Computed values

Calculations on MnCo4Te6 [R-3] with hybrid DFT (HSE06) (remark: not the ground state; doubtful) yield an E_f of -0.32 eV atom⁻¹. With DFT (r2SCAN), we obtain for Zn2ZrGe2 [Cmcm] an E_f of -0.35 eV atom⁻¹.